compound, space group, system, theory, remark, surface energy [J/m²]
Sc5SiTe4, I4/m, "(100) surface, 13.6 Å film", HSE06, doubtful: it includes the strain energy of another functional's geometry, 0.9
layered LiMoO2(10-10) slab, R-3m, t_film = 6.4 Å, HSE06, doubtful: it includes the strain energy of another functional's geometry, 1.8
Pd2Ni3(10-11) slab, R-3m, t_film = 6.8 Å, EAM (force field), -, 1.7
AuIn8(1 0 0) slab, I4/mmm, t_film = 14.7 Å, HSE06, doubtful: it includes the strain energy of another functional's geometry, 0.4
Hg5Se2Te3, I-4m2, "(100) surface, 4.5 Å film", PBEsol+D3(BJ), doubtful: it includes the strain energy of another functional's geometry, 0.5
Ti2ZnAl, P4/mmm, "(110) surface, 7.9 Å film", r2SCAN, -, 1.8
LaNiAs2(1 0 0) slab, P4/nmm, t_film = 5.9 Å, PBEsol, -, 1.1
Ti7Co6(10-11) slab, R-3m, t_film = 12.5 Å, vdW-DF-C09, doubtful: it includes the strain energy of another functional's geometry, 3.2
La2Pd2Au3(0 0 1) slab, C2/m, t_film = 20.1 Å, SOGGA, -, 1.4
LaCoZn, P-62m, "(10-10) surface, 12.1 Å film", r2SCAN+rVV10, -, 1.3
PbSe, P63/mmc, "(11-20) surface, 6.3 Å film", BLYP, doubtful: it includes the strain energy of another functional's geometry, 0.3
YO, R-3m, "(11-20) surface, 10.7 Å film", r2SCAN+rVV10, doubtful: it includes the strain energy of another functional's geometry, 1.2